Computed values

Crystal & Case & Functional & Remark & Result \\
\hline
SiGe (space group F-43m) doped with 7.3×10²⁰ cm⁻³ Cd occupying 3.12% of the Si sublattice & neutral dopants arranged periodically in an ordered alloy, fixed undoped r2SCAN cell, without spin-orbit interaction & LAK on r2SCAN geometries & not checked against measurements; its carriers are neither clearly free nor bound & magnetic moment per dopant atom 1.65 μ_B; local spin moment m_Cd 0.15 μ_B; magnetic moment on the ligands of Cd 0.42 μ_B \\
cubic SrTiO3 (Pm-3m) doped with Mo on 3.7% of the Ti sites (6.2×10²⁰ cm⁻³) & periodic array of neutral dopants, at the undoped r2SCAN lattice, site symmetry 4/mmm, no spin-orbit coupling & r2SCAN & not checked against measurements; another form is close in energy, and other methods may prefer it; its carriers are neither clearly free nor bound & magnetic moment per dopant atom 2 μ_B; local spin moment m_Mo 1.19 μ_B; magnetic moment on the ligands of Mo 0.04 μ_B \\
Si (Fd-3m) doped with 1.56 at.% substitutional Cd (7.7×10²⁰ cm⁻³) & non-SOC calculation, ordered array of neutral impurities, host at its undoped r2SCAN lattice constants & HSE06 on r2SCAN geometries & not checked against measurements; its carriers are neither clearly free nor bound & magnetic moment per dopant atom 2 μ_B; local spin moment m_Cd 0.19 μ_B; magnetic moment on the ligands of Cd 0.38 μ_B \\
Ia-3 In2O3 with 9.5×10²⁰ Pb atoms/cm³ occupying 3.12% of the In positions & neutral dopants periodically arranged on sites of symmetry 2 with 6-fold oxygen coordination, undoped lattice constants from r2SCAN, SOC omitted & LAK on r2SCAN geometries & not checked against measurements; another form is close in energy, and other methods may prefer it; its carriers are neither clearly free nor bound & magnetic moment per dopant atom 0.48 μ_B; local spin moment m_Pb 0.14 μ_B; magnetic moment on the ligands of Pb 0.24 μ_B \\
InGaZnO4 in the R3m structure with 25% Ti occupancy of the Zn positions (dopant density 3.1×10²¹ cm⁻³) & ordered uncharged dopants of point symmetry m, crystal with separate gallium and zinc layers, r2SCAN-optimized lattice of the undoped material, spin-orbit effects ignored & r2SCAN & not checked against measurements; another form is close in energy, and other methods may prefer it & magnetic moment per dopant atom 1 μ_B; local spin moment m_Ti 0.86 μ_B; magnetic moment on the ligands of Ti -0.02 μ_B \\
AlN (P63mc) with S on 2.78% of the N sites (1.3×10²¹ cm⁻³) & periodic array of neutral dopants, at the undoped r2SCAN lattice, site symmetry m, no spin-orbit coupling & r2SCAN & not checked against measurements & magnetic moment per dopant atom 1 μ_B; local spin moment m_S 0.00 μ_B; magnetic moment on the ligands of S 0.11 μ_B \\